Computed values

crystal & space group & case & theory & remark & result \\
\hline
Ni$_{3}$Cs$_{2}$Te$_{4}$ & Fmmm, #69 & - & DFT (PBEsol) & - & bulk modulus 19 GPa \\
Al$_{5}$Ag$_{2}$Ni & R3m, #160 & - & DFT (PBEsol) & - & lowest optical phonon at the zone centre (negative if imaginary) 43.29 cm⁻¹ \\
Zn$_{3}$Cd$_{5}$Se$_{8}$ & Cm, #8 & point defect V$_\text{Cd}$ (q = 0) (site 4 of 5), 32-atom cell, from the pure elements & DFT (r2SCAN) & - & formation energy 3.58 eV \\
NiIr$_{3}$ & P4/mmm, #123 & point defect Ni$_\text{Ir}$ (q = 0) (next to 12 Ir), 32-atom cell & SCAN+rVV10 & - & density of states within about 0.4 eV of the Fermi level 1.051 states/eV per atom \\
CuAlSTe & Cc & (010) surface, 4.0 Å film & GW (G₀W₀@r2SCAN) & - & calculated band gap 4.10 eV \\
AlCuPt$_{2}$ & P4/mmm, #123 & - & DFT (r2SCAN) & - & density of states within about 0.4 eV of the Fermi level 0.207 states/eV per atom \\
RbSO2H & C2/m & Se substituting for O (site 2 of 3), 1 in 16 & DFT (PBEsol) & - & substitution energy 3.67 eV \\
(001) InZr$_{2}$ surface & C2/m, #12 & 20.7 Å film & hybrid DFT (HSE06) & doubtful: it includes the strain energy of another functional's geometry & surface energy 1.57 J/m² \\
In$_{2}$ZnTi$_{9}$ & P4/mmm, #123 & - & OFR2 & - & density of states within about 0.4 eV of the Fermi level 1.273 states/eV per atom \\
MgSe & P4$_{2}$/mnm, #136 & point defect P$_\text{Se}$, 1 in 16 & optB88-vdW & doubtful: it includes the strain energy of another functional's geometry & substitution energy 2.78 eV \\
Mo$_{3}$CsS$_{3}$ & P6$_{3}$/m, #176 & - & DFT (LDA) & doubtful: it includes the strain energy of another functional's geometry & formation energy -1.03 eV per atom \\
Cd$_{2}$Mg & Fmmm, #69 & - & BLYP & - & density of states within about 0.4 eV of the Fermi level 0.368 states/eV per atom \\
Pt$_{14}$FeTi & P4/mmm, #123 & point defect V$_\text{Pt}$ (q = 0) (site 4 of 5), 32-atom cell & DFT (r2SCAN) & - & density of states within about 0.4 eV of the Fermi level 0.906 states/eV per atom; spin polarisation near the Fermi level -0.36 %; net spin moment of the cell 10.02 μB; largest spin moment on one atom 3.564 μB \\
MgLaRhGe2 & I-4m2 & (100) surface, 10.4 Å film & HSEsol & - & calculated band gap 0.00 eV \\
HfAuAg & P4/nmm & - & DFT (r2SCAN) & - & lattice constant a 3.452 Å; lattice constant c 9.403 Å; density 14.32 g/cm³; mean distance to the nearest neighbour 2.842 Å; shortest distance between two atoms 2.822 Å \\
Cu$_{7}$Si & Fm-3m, #225 & point defect Ga$_\text{Si}$, 1 in 4 & GAM & - & density of states within about 0.4 eV of the Fermi level 0.260 states/eV per atom \\